Simulation summary

compound, space group, functional, directionally averaged hole effective mass (harmonic mean) [m0]
InGa₄AlN₆, No. 143, DFT (PBEsol), 0.428